Computed values

According to HSEsol, orthorhombic AuSi$_2$P$_3$ in Cmc2$_1$ has a high-frequency dielectric constant of 12.91, a lowest zone-center optical phonon frequency of 54 cm-1 and a wavenumber of the highest vibrational mode at the Brillouin zone center with TO–LO splitting of 562 cm-1.